When the (110) surface plane of tetragonal Ru2IrSi3 (ruthenium iridium silicide) (P4/mmm) (thickness t = 4.2 Å) is calculated with DFT-r2SCAN, the ⟨dNN⟩ is 2.455 Å, the z_max − z_min of the slab's atomic positions is 2.057 Å and the minimum interatomic distance is 2.436 Å.
When the (11-20) surface plane of trigonal NaFeO6I (P312) (thickness t = 7.5 Å) is calculated with DFT-PBEsol, the magnetic moment is 0.37 μB per atom.
We ran PET-MAD-S 1.6+D3(BJ) (machine-learned potential) on Si_As (next to 4 In) in orthorhombic In3AlAs2Sb2 (Pmm2) (1/8 substitution) and found that its substitution energy is 1.36 eV.
We ran DFT-PBEsol on monoclinic Sr4N2FBr (C2/m) and found that its volume is 21.1 Å³ per atom.
When the (100) surface plane of orthorhombic Ti-Ta-Zn compound Ti2Ta2Zn (Fmmm) (thickness t = 3.5 Å) is calculated with DFT (LDA), the E_vac − EF is 3.79 eV.
We ran DD-RSH-CAM on neutral Vac_Hf (site 2 of 2) in monoclinic Hf3ZrO8 (hafnium zirconium oxide) (C2/m) (periodic cell with 36 atoms) (remark: doubtful) and found that its calculated largest spacing between adjacent energy levels near the Fermi level is 4.089 eV.
When Hg_In in monoclinic InGaAlN3 (indium gallium aluminum nitride) (Cc) (1/6 substitution) is calculated with DFT-PBEsol, the substitution energy is 3.40 eV.
When Y_Ca in tetragonal SrCaGe (strontium calcium germanide) (P4/nmm) (1/8 substitution) is calculated with DFT-HSE06, the calculated electronic gap between occupied and empty levels is 0.000 eV.